Crystal; System; Method; Remark; Cl 2p3/2 XPS chemical shift referenced to the Cl atom bonded to Al in the free AlCl3 molecule [eV]; Cl 2p3/2 CLS in the initial-state approximation, relative to Cl bonded to Al in isolated AlCl3 molecules [eV]; Screening contribution to the Cl 2p3/2 binding energy shift with respect to Cl bound to Al in gaseous AlCl3 [eV]
clean monoclinic HfO2(001) surface; "Cl atom (bonded to Al, and to 2 Hf of the surface; Cl-Al 2.39 Å, Cl-surface Hf 2.53 to 2.80 Å) of intact adsorbed AlCl3, surface coverage 0.95 nm⁻²"; r2SCAN ΔSCF on r2SCAN+rVV10 geometries; "not checked against measurements; the surface is metastable, as it has a lower form; at best metastable, as a reacted form is lower"; -1.67; 0.05; -1.72